Computed values

Within DFT-r2SCAN, a neutral Au-on-Ti antisite in Ti2MoAu in Fm-3m (32-atom cell, from the pure elements) is found to have an energy of formation of 1.09 eV.